Calculated properties

Task: estimate the r2SCAN meta-GGA result for Cu₃Ni₂Zr (space group #191).
Answer: volume 13 Å³/atom

Task: estimate the HSE06 hybrid DFT result for BePRb (space group #187) (on the lattice of RbBeAs).
Answer: computed Eg 1.8 eV

Task: estimate the HSE06 hybrid DFT result for AgHg₂LuS₂Se₂ (space group #8).
Answer: volume 28 Å³/atom

Task: estimate the optPBE-vdW result for Ta3NbN2 (space group P3m1).
Answer: electronic density of states near the Fermi level (within about 0.2 eV) 0.442 states/eV per atom